Calculated properties

formula & space group & case & theory & remark & result & experimental value \\
\hline
CaMgLa2 & #25 & - & HSEsol & doubtful: it relaxed to a cell whose proportions differ from the given one's by over 8% & N(E) within ~0.2 eV of EF 1.038 states/eV per atom; mean carrier speed at the Fermi energy 3.297 10⁵ m/s & - \\
RbCd2BO3Cl2 & R32 & - & DFT-PBEsol & - & average volume per atom 25.0 Å³ per atom & - \\
Mg3SnS4 & #123 & - & DFT-PBEsol & - & lowest optical phonon frequency at Γ (imaginary shown as negative) 67.71 cm-1 & - \\
Zn3Ge & #221 & - & DFT (r2SCAN) & - & N(E) within ~0.2 eV of EF 0.320 states/eV per atom; directionally averaged bare plasma frequency 10.50 eV; ρ × λ (directional average) 6.775 10⁻¹⁶ Ω m² & - \\
MgCN2 & #194 & strained +6.75% in shear between [1-100] and [0001] & DFT-PBEsol & - & lowest optical phonon frequency at Γ (imaginary shown as negative) 46.97 cm-1; average high-frequency dielectric constant 3.447; polarization-averaged long-wavelength refractive index 1.857 & - \\
Mg2TaCu & #139 & - & EAM (force field) & - & elastic constant C44 42.93 GPa; Poisson's ratio (Voigt–Reuss–Hill average) 0.323; polycrystalline longitudinal sound velocity 4.201 km s⁻¹; polycrystalline transverse sound velocity 2.148 km s⁻¹; elastic Debye temperature θD 270.9 K & - \\
Ba2ScO3 & #71 & uniaxial strain ε = -0.75% along [001] & hybrid DFT (HSE06) & - & lowest optical phonon frequency at Γ (imaginary shown as negative) 82.10 cm-1 & - \\
LN-type ZnTiO3 & - & uniaxial strain ε = -1.5% along [0001] & r2SCAN+D3(BJ)-ATM & - & calculated minimum direct energy gap 3.333 eV & unstrained ZnTiO3 (R-3): band gap 3.1 eV \\
MgCd3S3Se & Cm & - & r2SCAN+D4 & - & average high-frequency dielectric constant 5.173; polarization-averaged long-wavelength refractive index 2.274 & - \\
MgAgAlTe3 & #8 & - & HSE03 & - & electron effective mass m* 0.18 mₑ & - \\
Pt2RhAl & P4/mmm & - & DFT-PBEsol & - & formation energy per atom -0.64 eV atom⁻¹ & - \\
Sc4TiO8 & #12 & -1.5% equibiaxial strain in (010) & DFT (r2SCAN) & without LO-TO splitting & top zone-centre optical mode 726 cm-1 & - \\